Simulation summary

Formula; Case; Method; Remark; Smallest-magnitude principal value of the ¹⁷⁷Hf hyperfine tensor [MHz]; Intermediate-magnitude principal value of the ¹⁷⁷Hf hyperfine tensor [MHz]; Largest-magnitude principal value of the ¹⁷⁷Hf hyperfine tensor [MHz]
monoclinic hafnia; nearest-neighbor O_i–Sn_Hf pair, charge -1, spin 1/2, about C1 symmetry, nucleus: Hf with 8 O at 2.06 to 2.32 Å, 2.1 Å from the atom with the most spin; HSE; "this charge is never the stable one; the isotropic part lacks core polarization"; -25.8; -26.3; -27.8